We ran DFT (LDA) on ScCo3B2 in P6/mmm and found that its DOS within ~0.2 eV of E_F is 0.505 states/eV per atom.
When Mg4IrPtAl2 in P-6m2 is calculated with HSEsol, the DOS within ~0.2 eV of E_F is 0.331 states/eV per atom.
When FeMn2Ni in P2/m (in the FePd2Ni lattice) is calculated with SCAN+rVV10, the DOS within ~0.2 eV of E_F is 0.844 states/eV per atom, the Fermi-surface average of v_F is 2.973 10⁵ m/s, the spin polarisation near the Fermi level is -60.57 % and the largest local magnetic moment (spin contribution) is 3.660 μ_B.
We ran DFT (r2SCAN) on As4Te3 in R-3m and found that its DOS within ~0.2 eV of E_F is 0.085 states/eV per atom, its G_Hill is 21.87 GPa, its aggregate Young's modulus Y (VRH) is 53.71 GPa, its elastic stiffness constant C11 is 102.9 GPa, its elastic stiffness constant C12 is 31.14 GPa and its elastic stiffness constant C13 is 24.04 GPa.
We ran DFT (LDA) on Fe5CoRh2 in I4/mmm ((001) biaxial strain, ε = -1.5%) and found that its DOS within ~0.2 eV of E_F is 0.955 states/eV per atom, its spin polarisation near the Fermi level is -39.34 %, its largest local magnetic moment (spin contribution) is 2.760 μ_B, its strain energy per atom is 4.400 meV/atom and its mean in-plane stress σ_∥ (positive = tensile) is -3.628 GPa.
We ran DFT (r2SCAN) on Cu2InBi in P4mm (in the Ni2InBi lattice) and found that its DOS within ~0.2 eV of E_F is 0.290 states/eV per atom and its Fermi-surface average of v_F is 10.59 10⁵ m/s.
We ran HISS on 1T-SiTe2 (-3% [11-20] uniaxial strain) (remark: doubtful: the k-mesh, or the interpolation on it, may be too coarse) and found that its DOS within ~0.2 eV of E_F is 0.275 states/eV per atom and its Fermi-surface average of v_F is 5.951 10⁵ m/s.
We ran revTPSS on Ta2MoOs in Fm-3m and found that its DOS within ~0.2 eV of E_F is 0.265 states/eV per atom and its Fermi-surface average of v_F is 5.072 10⁵ m/s.
When CdFeIr2 in Fm-3m is calculated with DFT (PBEsol), the DOS within ~0.2 eV of E_F is 0.475 states/eV per atom, the Fermi-surface average of v_F is 4.528 10⁵ m/s, the spin polarisation near the Fermi level is 63.26 %, the G_Hill is 63.56 GPa, the aggregate Young's modulus Y (VRH) is 174.7 GPa and the elastic stiffness constant C11 is 267.3 GPa.
We ran PBEsol+SOC on Ce2CoRuSi2 in P-4m2 and found that its DOS within ~0.2 eV of E_F is 1.738 states/eV per atom, its largest local magnetic moment (spin contribution) is 0.573 μ_B and its highest atom-resolved orbital moment m_L in absolute value is 0.335 μ_B.
When YRh2B2C in I4/mmm (at 5 GPa) is calculated with TM, the DOS within ~0.2 eV of E_F is 0.329 states/eV per atom.
We ran SCAN on TiMoReSe6 in Cm ((010) plane strained biaxially by -3.6%, remaining dimensions unchanged) and found that its DOS within ~0.2 eV of E_F is 0.238 states/eV per atom.